Compound  Case  Method  Remark  Reaction barrier with respect to the adsorbed initial state [eV]  Barrier height measured from the separated reactants [eV]  ΔE‡_rev (adsorbed products → TS) [eV]  Overall energy barrier including desorption (largest rise from any state to a subsequent one) [eV]
α-cristobalite SiO2(101) surface with 4.9 single silanol groups/nm²  reaction Sn-O-H* + ZrCl4 → Sn-O-ZrCl3* + HCl (next cycle's ligand exchange; following O-H* + SnCl4 → O-SnCl3* + HCl and then O-SnCl3* + H2O → O-SnCl2(OH)* + HCl and then O-SnCl2(OH)* + H2O → O-SnCl(OH)2* + HCl and then O-SnCl(OH)2* + H2O → O-Sn(OH)3* + HCl; the grafted Sn is bonded to one O and one OH of the surface), 1.63 nm² cell  rev-vdW-DF2//r2SCAN+rVV10  r2SCAN+rVV10 missed its lab check on barriers; a lower path may exist; the starting surface has a lower form  0.97  -0.62  0.00  1.34